DFT results

monoclinic NbSnSe4 (C2/m), two-dimensional (2D) nanosheet, 2-layer
functional: LDA+SOC
remark: doubtful
vacuum work function: 5.67 eV

orthorhombic VHf3NbC5 (Imm2), (010) surface, t_film = 6.7 Å
functional: rev-vdW-DF2
vacuum work function: 4.09 eV

tetragonal NiCu2Al3 (P4/mmm), (110) surface, t_film = 10.4 Å
functional: PBEsol
vacuum work function: 4.63 eV

monoclinic La2RhGa (P21/m), (010) surface, t_film = 5.9 Å
functional: PBEsol
vacuum work function: 2.93 eV